Computed values

crystal  case  functional  remark  ground-state QTAIM charge of Cl [e]
α-cristobalite SiO2(101) with 4.9 single silanols per nm²  Cl atom (in C6H18ClInSbSi2; bonded to In; accepting an H bond from O) of the adsorbed product of the step O-InCl2* + Sb(SiMe3)3 → O-InCl(Sb(SiMe3)2)* + SiMe3Cl (earlier: InCl3 monomer binds at O-H and loses Cl as HCl), coverage 0.61 per nm²  r2SCAN on r2SCAN+rVV10 geometries  the product may have lower forms  -0.63